Calculated properties

With PBEsol ΔSCF on r2SCAN+rVV10 geometries, we obtain for a C atom (in C5CrO5; bonded to O and Cr, and to 3 Ru of the surface; one of 2 alike) of reacted Cr(CO)6 (split into C5CrO5 (on Ru) and CO (on Ru)) on Ru(0001), with a quarter layer of O in hcp hollows (2×2) (coverage 0.99 per nm²) (remark: its lab check passed, but had no case like this; other products may be lower) a core-level C 1s binding energy (from the Fermi level, calibrated to one measured line) of 285.50 eV. Calculations on the reaction Ru(EtCp)2* + H* → Ru(EtCp)* + EtCpH* on Al-terminated RuAl(100) (EtCpH: 1-ethylcyclopentadiene) with optB88-vdW//rev-vdW-DF2 (remark: this method puts whole depositions too far uphill) yield a reaction energy (each species adsorbed separately) of -1.84 eV.